Simulation summary

optB86b-vdW gives RuPoSe (Pca21) an E_f of -0.16 eV atom⁻¹.
Meep, on r²SCAN with the gap of HSE06 gives CoMnSi4 (Cmce) a wire-grid polarisation extinction ratio for 365 nm light of 48.9 dB and a transmittance of the wire-grid polariser at a wavelength of 365 nm of 59 %.
DFT-r2SCAN predicts that the (001) face of SnZrTe3 (Pnma) has a surface energy γ of 0.06 J m-2.
DFT-HSE06 predicts that ScHO (F-43m) has an E_f of -2.31 eV atom⁻¹.